C2H8N2S2Zn2 [Pbca, no. 61]; r²SCAN + SOC; spin-orbit-induced spin splitting in the valence band: 0.00 meV; spin-splitting parameter α of the valence band: 0.00 eV Å; CB spin splitting: 0.00 meV; conduction band spin splitting parameter αc: 0.00 eV Å
SnSi2O6 [C2/c, no. 15]; r²SCAN + SOC; spin-orbit-induced spin splitting in the valence band: 0.00 meV; spin-splitting parameter α of the valence band: 0.00 eV Å; CB spin splitting: 0.00 meV; conduction band spin splitting parameter αc: 0.00 eV Å
C12H12Cl2N2O3 [P-1, no. 2]; r²SCAN + SOC; spin-orbit-induced spin splitting in the valence band: 0.00 meV; spin-splitting parameter α of the valence band: 0.00 eV Å; CB spin splitting: 0.00 meV; conduction band spin splitting parameter αc: 0.00 eV Å
C38H30S2 [P-1]; r²SCAN + SOC; spin-orbit-induced spin splitting in the valence band: 0.00 meV; spin-splitting parameter α of the valence band: 0.00 eV Å; CB spin splitting: 0.00 meV; conduction band spin splitting parameter αc: 0.00 eV Å
Rb5AuO2S [P4/mmm, no. 123]; r²SCAN + SOC; spin-orbit-induced spin splitting in the valence band: 0.00 meV; spin-splitting parameter α of the valence band: 0.00 eV Å; CB spin splitting: 0.00 meV; conduction band spin splitting parameter αc: 0.00 eV Å
KUO3Br [Cmcm, no. 63]; r²SCAN + SOC; spin-orbit-induced spin splitting in the valence band: 0.00 meV; spin-splitting parameter α of the valence band: 0.00 eV Å; CB spin splitting: 0.00 meV; conduction band spin splitting parameter αc: 0.00 eV Å
C7H7ClCuNO [P21/c]; r²SCAN + SOC; spin-orbit-induced spin splitting in the valence band: 0.00 meV; spin-splitting parameter α of the valence band: 0.00 eV Å; CB spin splitting: 0.00 meV; conduction band spin splitting parameter αc: 0.00 eV Å
Ag2SiO3 [P2_12_12_1, no. 19]; r²SCAN + SOC; spin-orbit-induced spin splitting in the valence band: 3 meV; CB spin splitting: 0.00 meV
NaCuF4 [P2_1/c, no. 14]; r²SCAN + SOC; spin-orbit-induced spin splitting in the valence band: 0.00 meV; spin-splitting parameter α of the valence band: 0.00 eV Å; CB spin splitting: 0.00 meV; conduction band spin splitting parameter αc: 0.00 eV Å
tetragonal BaWO4; r²SCAN + SOC; spin-orbit-induced spin splitting in the valence band: 0.00 meV; spin-splitting parameter α of the valence band: 0.00 eV Å; CB spin splitting: 0.00 meV; conduction band spin splitting parameter αc: 0.00 eV Å
Rb2SnAs2 [Ibam, no. 72]; r²SCAN + SOC; spin-orbit-induced spin splitting in the valence band: 0.00 meV; spin-splitting parameter α of the valence band: 0.00 eV Å; CB spin splitting: 0.00 meV; conduction band spin splitting parameter αc: 0.00 eV Å
Fr2NaLuBr6 [Fm-3m, no. 225]; r²SCAN + SOC; spin-orbit-induced spin splitting in the valence band: 0.00 meV; spin-splitting parameter α of the valence band: 0.00 eV Å; CB spin splitting: 0.00 meV; conduction band spin splitting parameter αc: 0.00 eV Å
Ba2Ag2SeS2 [C2/m, no. 12]; r²SCAN + SOC; spin-orbit-induced spin splitting in the valence band: 0.00 meV; spin-splitting parameter α of the valence band: 0.00 eV Å; CB spin splitting: 0.00 meV; conduction band spin splitting parameter αc: 0.00 eV Å
CsRbCa2As2 [P4mm, no. 99]; r²SCAN + SOC; spin-orbit-induced spin splitting in the valence band: 0.00 meV; spin-splitting parameter α of the valence band: 0.07 eV Å; CB spin splitting: 0.00 meV
C17H15ClO2S [P-1, no. 2]; r²SCAN + SOC; spin-orbit-induced spin splitting in the valence band: 0.00 meV; spin-splitting parameter α of the valence band: 0.00 eV Å; CB spin splitting: 0.00 meV; conduction band spin splitting parameter αc: 0.00 eV Å
Cs3Mg2CdF9 [P-3m1, no. 164]; r²SCAN + SOC; spin-orbit-induced spin splitting in the valence band: 0.00 meV; spin-splitting parameter α of the valence band: 0.00 eV Å; CB spin splitting: 0.00 meV; conduction band spin splitting parameter αc: 0.00 eV Å
Sn(SO4)2 [C2/m, no. 12]; r²SCAN + SOC; spin-orbit-induced spin splitting in the valence band: 0.00 meV; spin-splitting parameter α of the valence band: 0.00 eV Å; CB spin splitting: 0.00 meV; conduction band spin splitting parameter αc: 0.00 eV Å
K4TlBr5 [Immm, no. 71]; r²SCAN + SOC; spin-orbit-induced spin splitting in the valence band: 0.00 meV; spin-splitting parameter α of the valence band: 0.00 eV Å; CB spin splitting: 0.00 meV; conduction band spin splitting parameter αc: 0.00 eV Å
CaSb2H2F14 [P21/c]; r²SCAN + SOC; spin-orbit-induced spin splitting in the valence band: 0.00 meV; spin-splitting parameter α of the valence band: 0.00 eV Å; CB spin splitting: 0.00 meV; conduction band spin splitting parameter αc: 0.00 eV Å
Cs2CaThTe4 [P2/m, no. 10]; r²SCAN + SOC; spin-orbit-induced spin splitting in the valence band: 0.00 meV; spin-splitting parameter α of the valence band: 0.00 eV Å; CB spin splitting: 0.00 meV; conduction band spin splitting parameter αc: 0.00 eV Å
CsTl4Cl5 [Immm]; r²SCAN + SOC; spin-orbit-induced spin splitting in the valence band: 0.00 meV; spin-splitting parameter α of the valence band: 0.00 eV Å; CB spin splitting: 0.00 meV; conduction band spin splitting parameter αc: 0.00 eV Å
Tl2LaP2S7 [C2/m]; r²SCAN + SOC; spin-orbit-induced spin splitting in the valence band: 0.00 meV; spin-splitting parameter α of the valence band: 0.00 eV Å; CB spin splitting: 0.00 meV; conduction band spin splitting parameter αc: 0.00 eV Å
RhIr(BO3)2 [R-3, no. 148]; r²SCAN + SOC; spin-orbit-induced spin splitting in the valence band: 0.00 meV; spin-splitting parameter α of the valence band: 0.00 eV Å; CB spin splitting: 0.00 meV; conduction band spin splitting parameter αc: 0.00 eV Å
SbI5Cl6 [P-1]; r²SCAN + SOC; spin-orbit-induced spin splitting in the valence band: 0.00 meV; spin-splitting parameter α of the valence band: 0.00 eV Å; CB spin splitting: 0.00 meV; conduction band spin splitting parameter αc: 0.00 eV Å
NaAu(IO3)4 [P2_1/c, no. 14]; r²SCAN + SOC; spin-orbit-induced spin splitting in the valence band: 0.00 meV; spin-splitting parameter α of the valence band: 0.00 eV Å; CB spin splitting: 0.00 meV; conduction band spin splitting parameter αc: 0.00 eV Å
NaSrGaP2 [C2/m]; r²SCAN + SOC; spin-orbit-induced spin splitting in the valence band: 0.00 meV; spin-splitting parameter α of the valence band: 0.00 eV Å; CB spin splitting: 0.00 meV; conduction band spin splitting parameter αc: 0.00 eV Å
C2H3K2O5P [P21/c]; r²SCAN + SOC; spin-orbit-induced spin splitting in the valence band: 0.00 meV; spin-splitting parameter α of the valence band: 0.00 eV Å; CB spin splitting: 0.00 meV; conduction band spin splitting parameter αc: 0.00 eV Å
Ba3GeO5 [R3m]; r²SCAN + SOC; spin-orbit-induced spin splitting in the valence band: 1 meV; CB spin splitting: 0.00 meV
C5H8LiNO4 [P1, no. 1]; r²SCAN + SOC; spin-orbit-induced spin splitting in the valence band: 0.00 meV; CB spin splitting: 0.00 meV
Ba7Ti2Nb4O21 [R-3m, no. 166]; r²SCAN + SOC; spin-orbit-induced spin splitting in the valence band: 0.00 meV; spin-splitting parameter α of the valence band: 0.00 eV Å; CB split-off energy: 0.075 eV; CB spin splitting: 0.00 meV; conduction band spin splitting parameter αc: 0.00 eV Å
C5H2F4N2 [P2_1/c, no. 14]; r²SCAN + SOC; spin-orbit-induced spin splitting in the valence band: 0.00 meV; spin-splitting parameter α of the valence band: 0.00 eV Å; CB spin splitting: 0.00 meV; conduction band spin splitting parameter αc: 0.00 eV Å
ordered PtSe0.5S0.5 [P-4m2, no. 115]; r²SCAN + SOC; spin-orbit-induced spin splitting in the valence band: 0.00 meV; CB spin splitting: 0.00 meV; conduction band spin splitting parameter αc: 0.08 eV Å